Computed values

MgNiGe (I4/mmm); r²SCAN; nearest neighbours (Ni–Ge): 2.43 Å; nearest neighbours (Mg–Ni): 2.70 Å
La2W3Si4 (P21/c); r²SCAN; nearest neighbours (W–Si): 2.53 Å; nearest neighbours (La–Si): 2.92 Å
TiI2Cl (Amm2, orthorhombic); r2SCAN+U+rVV10; nearest neighbours (Ti–Cl): 2.45 Å; nearest neighbours (Ti–I): 2.80 Å
Sc3MgIr2 (P4/mmm, tetragonal); r²SCAN; nearest neighbours (Sc–Ir): 2.74 Å; nearest neighbours (Mg–Mg): 3.13 Å
Sc2CrAlC (P4/mmm, tetragonal); r²SCAN; nearest neighbours (Cr–C): 1.99 Å; nearest neighbours (Sc–C): 2.25 Å; nearest neighbours (Sc–Al): 3.00 Å
CoCrF5 (Immm, orthorhombic); r2SCAN+U; nearest neighbours (Cr–F): 1.85 Å; nearest neighbours (Co–F): 1.92 Å
Ce2MgN2Se2 (C2/m); r²SCAN; nearest neighbours (Mg–N): 2.08 Å; nearest neighbours (Ce–N): 2.23 Å; nearest neighbours (Mg–Se): 2.79 Å
CsNaPuBr6 (P-31c, trigonal); r2SCAN+rVV10; nearest neighbours (Pu–Br): 2.76 Å; nearest neighbours (Na–Br): 2.92 Å; nearest neighbours (Cs–Br): 3.56 Å
PbHgMnCl6 (P-31c, trigonal); r2SCAN+U+rVV10; nearest neighbours (Mn–Cl): 2.54 Å; nearest neighbours (Hg–Cl): 2.67 Å; nearest neighbours (Pb–Cl): 2.89 Å
NiPd2Pt2 (I4/mmm, tetragonal); r²SCAN; nearest neighbours (Ni–Pt): 2.60 Å; nearest neighbours (Pd–Pd): 2.74 Å
TlCuHgSe2 (P2/c, monoclinic); r2SCAN+rVV10; nearest neighbours (Cu–Se): 2.25 Å; nearest neighbours (Hg–Se): 2.71 Å; nearest neighbours (Tl–Se): 3.17 Å
CuAsF6 (P-31c); r²SCAN; nearest neighbours (As–F): 1.77 Å; nearest neighbours (Cu–F): 2.16 Å
Li2MgPaTe4 (P2/m, monoclinic); r2SCAN+rVV10; nearest neighbours (Li–Te): 2.97 Å; nearest neighbours (Mg–Te): 2.97 Å; nearest neighbours (Pa–Te): 3.04 Å
CsTl2WBr8 (P2/m, monoclinic); r2SCAN+U+rVV10; nearest neighbours (W–Br): 2.51 Å; nearest neighbours (Tl–Br): 3.02 Å; nearest neighbours (Cs–Br): 3.61 Å
C14H24N6O12S2Zn (P-1); r2SCAN+rVV10; nearest neighbours (H–O): 0.98 Å; nearest neighbours (N–H): 1.01 Å; nearest neighbours (H–C): 1.09 Å; nearest neighbours (C–O): 1.23 Å; nearest neighbours (N–C): 1.35 Å; nearest neighbours (O–S): 1.53 Å
Y4ScSe4 (I4/m, tetragonal); r²SCAN; nearest neighbours (Sc–Se): 2.72 Å; nearest neighbours (Y–Se): 2.85 Å